{"compound": "gas-phase reaction CdBr2 → CdBr + Br", "method": "PBE0-D3(BJ)", "Cd-Br bond distance to the departing ligand in the reactant complex [angstrom]": 2.394, "total bond order to the leaving ligand (Wiberg-Mayer analysis)": 0.54, "relaxed force constant of the cleaved bond, before cleavage [N/m]": 199, "q_Bader(leaving ligand) in the reactant [e]": -0.48, "D_e (frozen fragment geometries) [kJ mol⁻¹]": 350}